According to PBEsol+D3(BJ), Al₃AsGaSb₃ (space group Amm2, No. 38) has a formation energy from the elements of -0.08 eV/atom. According to GGA-PBEsol, Al₂As₅BGaIn (space group Cm, No. 8) (+2% biaxial strain in the (001) plane) has an atomic volume of 22.1 Å³/atom.